elementary step Mo(cyclo[CCHCHCHCHCH])(ads) → Mo(ads) + cyclo[CCHCHCHCHCH](ads) on the Mo(321) surface by rev-vdW-DF2 (remark: the barrier may be far too high, as the path may not begin at the reactant's lowest pose) => length of the breaking Mo-C bond in the transition state 2.45 Å, imaginary frequency of the transition state (magnitude, rigid slab) 58 1/cm, net QTAIM charge on the adsorbate in the transition state -1.57 e, ZPE difference between transition state and initial state -0.09 eV